How well do first-principles methods describe K2NaMnF6 (I4/mmm)?

Lattice constant c: calculated: PBE+U 8.746 Å; DFT-PBE 8.799 Å | expt.: 8.577 Å (tetragonal distorted elpasolite)
Lattice constant a: calculated: DFT-PBE 5.878 Å; PBE+U 5.895 Å | expt.: 5.778 Å (tetragonal distorted elpasolite)